Compound	Case	Functional	Remark	Formation energy of the inserted hydrogen atom relative to H2 at 0 K, uncorrected [eV]
a shorted capacitor of wurtzite Al0.67Sc0.33N (0001) between Pt(111) electrodes	8 cation planes thick, ordered alloy with zigzag chains of the rarer cation, fcc Pt strained to fit the film, abrupt single-domain model, polarized from bottom to top, with one added H atom in the layer of cation plane 4 from the bottom, one per 55 Å², neutral cell	spin-polarized r2SCAN+rVV10 on geometries relaxed without spin	not checked against measurements	0.55
a shorted capacitor of polar (Pca21) Hf0.5Zr0.5O2 (001) between Ti-ended TiN(111) electrodes	8 cation planes thick, ordered alloy, rock-salt TiN strained to fit the film, abrupt single-domain model, polarization counted from cubic fluorite, polarized from bottom to top, with one added H atom between cation planes 7 and 8 from the bottom, one per 79 Å², neutral cell	PBEsol with a finer k-mesh on r2SCAN+rVV10 geometries	not checked against measurements; the film became distorted at an interface	0.03